First-principles data

1. 2H-MoS2 (space group P63/mmc), C on S's site, 2H polytype, at the measured lattice, charge -2: r2SCAN (remark: such values missed their lab check, which had only other elements) initial-state Mo 3d core-level binding-energy shift relative to the perfect crystal, averaged over 3 atoms 2.0 Å from the defect center -1.10 eV, initial-state chemical shift of the sulfur 2p binding energy for one atom 2.8 Å from the centre of the defect, referenced to the perfect lattice -1.06 eV, initial-state S 2p core-level binding-energy shift relative to the perfect crystal, averaged over 6 atoms 3.2 Å from the defect center -0.88 eV, initial-state Mo 3d core-level binding-energy shift relative to the perfect crystal, averaged over 3 atoms 3.8 Å from the defect center -0.74 eV, initial-state S 2p core-level binding-energy shift relative to the perfect crystal, averaged over 2 atoms 4.0 Å from the defect center -0.34 eV
2. cubic rocksalt (B1) Al0.83Sc0.17N with 16.7% lutetium substitution on the cation sublattice, unstressed, disorder represented by a single Al32Sc8Lu8N48 quasirandom cell: HSE06 on r²SCAN+rVV10 geometries (remark: not checked against measurements) VBO vs. wurtzite phase, anion-site alignment 1.21 eV, conduction-band offset relative to the wurtzite phase, aligned at the anions -1.06 eV
3. Ce-substituted Pca2₁ HfO2, 9.38% of cation sites, stress-free, one Hf29Ce3O64 SQS, homogeneous ferroelectric reversal along the tetragonal-mediated path: LDA (remark: not checked against measurements) transition-state energy for polarization switching, relative to the initial polar state 54.0 meV per formula unit, energy of the switched state relative to the initial state, with the dopant sites unchanged 3.4 meV per formula unit, Ps = ΔP/2 along the c axis 52.4 μC/cm²
4. ligand redistribution RhCl3(g) + Al(CH3)3(g) → Rh(CH3)Cl2(g) + Al(CH3)2Cl(g): ωB97X-D3(BJ) interatomic distance R(Rh-C) of the newly created bond in the first product 2.01 angstrom, Mayer bond order (MBO) of the newly formed Rh–C bond in the first product 1.04, Hirshfeld partial charge on the Rh atom of the first product 0.47 e, r_Al–Cl (new bond in product 2) 2.11 angstrom, MBO(Al–Cl) for the new bond in the second product 1.14, Hirshfeld charge at the Al center of the second product 0.58 e
5. β-Si3N4(0001) with 6.0 OH and 6.0 NH per nm², reaction O-H* + MoCp2H2 → O-MoH(C5H5)2* + H2 (MoCp2H2 = bis(cyclopentadienyl)dihydridomolybdenum), 1.50 nm² cell, gas at 10 Pa: transition-state theory on rev-vdW-DF2//r²SCAN+rVV10 (remark: this method missed its lab check on sticking probabilities; the slab has a lower form; with estimated vibrations) Arrhenius parameter Ea for the rate constant from the adsorbed state at 250 °C 1.47 eV, base-10 logarithm of the unimolecular rate constant from the adsorbed state in s⁻¹ at 250 °C -1.0, log10 of the reverse rate constant in s⁻¹ at 250 °C 0.0, log10 γ (γ = reaction probability per collision) at 250 °C -12.3
6. bare Mo(110) vs. amorphous Si3N4, NH2 and NH densities 4.3 and 4.3 nm⁻², initial uptake of Mo(CO)6 after the inhibitor hexafluoroacetylacetone (enol) (100 Pa; a layer with a one-molecule gap in each cell wherever it stays), under 10 Pa of precursor: transition-state theory on r²SCAN+rVV10 (no better than guessing on published processes) (remark: this method missed its lab check on sticking probabilities; first steps on ideal surfaces, not a film's selectivity; one patch of a glass that a learned potential made; the slab has a lower form; this approach missed its lab check on selectivity; uptake on Mo(110) is rough) base-10 logarithm of the uptake rate on Mo(110) relative to Si3N4 at 150 °C 13.8, base-10 logarithm of the uptake rate on Mo(110) relative to Si3N4 at 250 °C 11.8, base-10 logarithm of the uptake rate on Mo(110) relative to Si3N4 at 350 °C 10.1
7. gas-phase reaction ScCp2(NiPr2) → ScCp2 + NiPr2: PBE0-D3(BJ) (remark: not checked against measurements) BDE at 298 K 284.8 kJ mol⁻¹, reaction entropy ΔSr (298 K, 1 bar) 228 J/(mol K)
8. zincite (OZn), Cu substitutional on Zn neighboring a F substitutional on O, charge +1, spin 1/2, about Cs symmetry, nucleus: O with 1 Cu at 1.90 Å and 3 Zn at 1.99 to 2.00 Å, 1.9 Å from the atom with the most spin: DD-PBE0 on HSE06 geometries ¹⁷O hyperfine coupling (Axx + Ayy + Azz)/3 -40.5 MHz, electron–nuclear dipolar coupling constant T for ¹⁷O (A∥ = A_iso + 2T) -18.1 MHz, ¹⁷O nuclear quadrupole coupling e²Qq/h -2.35 MHz, site spin magnetisation (Voronoi-cell integration) 0.102 electrons
9. 4-layer stack of H-MoTe2 in AbA BcB AbA BaB stacking, anion positions in capital letters, lowest atomic plane first: r²SCAN+rVV10 a (constrained to the monolayer lattice constant aML) 3.536 angstrom
10. a-In–Ga–Zn–O with cation ratio In:Ga:Zn = 3:2:1, O atom (bonded to 1 In, 1 Ga and 1 Zn at 1.82 to 2.07 Å), quenched, defect-free, sample ID 2: r²SCAN with semicore states (remark: such values missed their lab check; a learned potential made the glass) ¹⁷O C_Q 3.73 MHz
11. ZrSiO4 (amorphous), reaction Zr-O + H2O → Zr-OH + H-O of one molecule with one Zr-O bond, for cleavage of one typical Zr–O bond of length 1.99 Å, Zr center bound to 8 O, departing O bound to 1 Si and 1 Zr, Zr–O–Si angle 160°: PBE0-D3(BJ) on r²SCAN+rVV10 geometries (remark: a learned potential made the glass; the attacked bond doesn't fully break; a higher saddle may lie on the way) computed Γ-point band gap of the cell at the transition state 5.68 eV
12. gas-phase dissociative ionization e⁻ + Ni(CO)3(NCMe) → Ni(CO)2(NCMe)⁺ + CO + 2 e⁻, NCMe: acetonitrile: r²SCAN-D4//ωB97X-D3(BJ) (remark: not checked against measurements; the double hybrid and the other functionals disagree) thermodynamic threshold energy at 0 K 8.47 eV
13. the reaction CH3NC(CH3)NC* + O* → CH2NC(CH3)NC* + OH* on Rh(111): optB88-vdW//rev-vdW-DF2 (remark: the same calculation in rev-vdW-DF2 missed its lab check) ETS − EIS, with the reactants adsorbed separately as the initial state 1.42 eV
14. hydroxylated monoclinic HfO2(-111) with 2.3 terminal and 2.3 bridging OH/nm², reaction OH* + EtSH → SEt* + H2O (surface group's replacement), lateral cell area of 1.31 nm²: ωB97M-V//r²SCAN+rVV10 (remark: not checked against measurements; the barrier may be largely the molecule's release from another site) activation energy with respect to the adsorbed reactant 0.46 eV, ΔE‡ measured from the infinitely separated reactants -0.64 eV, reverse activation barrier measured from the adsorbed final state 0.37 eV, max(Ej − Ei) over all states i and later states j of the reaction path, including the desorbed state 1.16 eV
15. (100)-oriented Si0.5Ge0.5 (2×1 surface reconstruction, termination of 1 H/dimer atom), recoil ejection of SiH from the surface, recoil group: whole SiH, direction: outward normal, Si-Ge bonds to surface: 3, depth of group's Si below highest atom: 1.47 Å, cell: 1.22 nm², temperature: 0 K: PBEsol on r²SCAN geometries (remark: not checked against measurements) single-point removal energy of neutral SiH with no geometry optimization 6.53 eV
16. reaction PhEt* → cyclo[C(CHCH3)CHCHCHCHCH]* + H* on Mo(110), PhEt: ethylbenzene: rev-vdW-DF2 (remark: not checked against measurements) energy of reaction with all species adsorbed separately -0.70 eV
17. Pca2_1 Hf0.5Zr0.5O2 (110) slab in vacuum (8 cation layers), polar c axis, layer-by-layer Hf/Zr ordering, 1 adsorbed H2O per face per 37 Å² surface unit cell: one-shot HSE06 on r²SCAN+rVV10 orbitals and geometries (remark: not checked against measurements; sensitive to the arrangement of H; the k-mesh can miss a band edge) χ (bulk CBM, two-surface average) 1.35 eV
18. 5-fold site on the GaF3(01-12) surface, reaction Ga* + 3 F* + 2 HI(g) → Ga vacancy + GaFI2(g) + 2 HF(g) at a top Ga atom (originally bonded to 5 F), A = 2.01 nm² per surface cell: RPBE//r²SCAN+rVV10 (remark: r2SCAN+rVV10 missed its lab check on which materials etch) ΔE_overall per atom removed 1.09 eV
19. hydrogen interstitial (H_i) in low-density amorphous InGaZnO4, density 5.24 g/cc, 168-atom model no. 2: HSE06 (relaxed in HSE06) (remark: a learned potential made the glass; the activation energy is too high, to judge by measurements) activation energy for long-range migration out of the deepest trap site, charge +1 1.14 eV
20. wurtzite AlN with Ca on 18.8% of the cation sites and compensating vacancies on 6.25% of the N sites, stress-free, one quasi-random Al39Ca9N45 cell: PBEsol (remark: the same calculation in r2SCAN+rVV10 missed its lab check) k_t² 6.2 %
21. gas-phase dissociation Ni(CO)3(PMe3)⁻ → Ni(CO)3⁻ + PMe3: ωB97M-V//ωB97X-D3(BJ) (remark: not checked against measurements; the double hybrid and the other functionals disagree; the ion is at best metastable; a dipole-bound anion wouldn't show in this basis) dissociation energy at 0 K -0.14 eV
22. amorphous SiO2 (low density), one triplet O2 molecule, lowest-energy interstitial site of one cell, centre 3.15 Å from the nearest pristine host atom, shortest nonbonded contact O···O 3.11 Å, static configuration: r²SCAN+rVV10 (remark: the glass is a bond-switching model; the search can miss sites where the gas takes an electron or reacts) largest harmonic wavenumber of the guest species with the host immobilized 1640 cm-1, 2nd highest harmonic frequency of the guest (host atoms fixed) 80 cm-1, 3rd highest harmonic vibrational wavenumber of the guest in the rigid glass 60 cm-1, 4th largest harmonic wavenumber of the guest species with the host immobilized 60 cm-1, 5th largest harmonic wavenumber of the guest species with the host immobilized 40 cm-1, 6th largest harmonic wavenumber of the guest species with the host immobilized 40 cm-1
23. bare α-Al2O3 (0001) substrate, C atom (bonded to 2 H, C and Zn, and to Al of the surface; C-C 1.54 Å, C-Zn 2.18 Å, C-surface Al 2.13 Å) of intact adsorbed ZnEt2, 0.73 nm⁻² coverage: HSE06 ΔSCF on r²SCAN+rVV10 geometries (remark: its lab check passed, but had no case like this; at best metastable, as a reacted form is lower) C 1s core-level binding energy (CLBE, from the surface's pre-adsorption vacuum level, aligned to one measured peak) 289.73 eV
24. the Σ5 (310)[001] symmetric tilt grain boundary in diamond-cubic Ge: HSE06 (remark: not checked against measurements) interfacial energy of the grain boundary 0.332 J m-2
25. clean Co(0001), reaction [C6H17N2Si]* + Ru(EtCp)2 → EtCp* + [C6H17N2Si]Ru(EtCp)* (Ru(EtCp)2 = bis(ethylcyclopentadienyl)ruthenium) at a full inhibitor layer of bis(dimethylamino)dimethylsilane (bound by SiMe2(NMe2)2 → SiC6H17N2* + ½ H2; 0.7 per nm²), surface cell area 1.47 nm², p = 10 Pa: transition-state theory on r²SCAN+rVV10 (remark: not checked against measurements; from a constrained structure, not a true saddle; the product can fall back, so it assumes a further step that takes 1 s; with estimated vibrations) common logarithm of the net per-site reaction rate in s⁻¹ at 150 °C, competition from other reactions ignored -16.9, common logarithm of the net per-site reaction rate in s⁻¹ at 250 °C, competition from other reactions ignored -14.3, common logarithm of the net per-site reaction rate in s⁻¹ at 350 °C, competition from other reactions ignored -13.9
26. Ga impurity at the Σ5 (310)[001] symmetric tilt grain boundary in face-centered cubic Ag, X_Ag substitutional at the GB, distance to GB plane 1.3 Å, one X atom per 1.07 nm²: r2SCAN (remark: this method missed its lab check) energy change on moving the solute from a substitutional site in bulk Ag to the segregation site -0.27 eV
27. Si(100)-(2×1) with 0.5 ML OH and 0.5 ML H (one of each on every dimer, OH all on one side of the row), band of the rock of CH3 bonded to N (mixed with the rock of CH3 bonded to C; the higher in wavenumber of 2 such; 3 modes per cell) at the reacting site after the step O-H* + Hf(NEtMe)4 → O-Hf(NEtMe)3* + HNEtMe, A_cell = 1.2 nm²: r²SCAN+rVV10 (remark: not checked against measurements; this method's intensities are noisy on Si and Ge, and weak ones by twofold or more; the product may have lower forms) absolute IR intensity A per cell (E-field perpendicular to the surface) 20 km/mol
28. gas-phase reaction GaMe2(NEt2) → GaHMe2 + EtN=CHMe: PBE0-D3(BJ) imaginary frequency of the transition state (absolute value) 664 cm-1, breaking C-H bond length in the transition state 1.681 angstrom, breaking Ga-N bond length in the transition state 2.066 angstrom, length of the incipient Ga-H bond at the first-order saddle point 1.722 angstrom
29. Y–Ce co-doped polar o-phase Hf0.5Zr0.5O2 (Pca2_1) with Y on 12.5% and Ce on 6.25% of cation sites, compensated by vacancies on 3.12% of O sites, unstressed, disorder represented by a single Hf13Zr13Y4Ce2O62 quasirandom cell: HSE06 (remark: not checked against measurements; the polar phase is strongly distorted; a more distorted form of the stress-free polar phase is lower) computed energy gap (counting any defect levels) 4.03 eV
30. SiF4 adsorbate on TaSi2(10-12), Si-terminated: r²SCAN+rVV10//rev-vdW-DF2 (remark: the same calculation in rev-vdW-DF2 missed its lab check on binding energies) harmonic free energy of adsorption at 10 Pa and 200 °C 0.81 eV, harmonic free energy of adsorption at 10 Pa and 300 °C 1.01 eV, harmonic free energy of adsorption at 10 Pa and 400 °C 1.22 eV
31. F in place of one Ru atom 4.3 Å below the Al-terminated RuAl(100) surface, F relaxes off the site: rev-vdW-DF2 (remark: this method missed its lab check on pure metals) E_sub (F from HF(g) − ½H2(g), Ru to Ru(s)) 2.08 eV
32. gas-phase reaction Ti(C5Me5)(OMe)3 + NH3 → Ti(C5Me5)(NH2)(OMe)2 + MeOH: PBE0-D3(BJ) imaginary frequency of the transition state (absolute value) 671 cm-1, breaking N-H bond length in the transition state 1.344 angstrom, breaking Ti-O bond length in the transition state 2.207 angstrom, length of the incipient O-H bond at the first-order saddle point 1.131 angstrom, length of the incipient Ti-N bond at the first-order saddle point 2.123 angstrom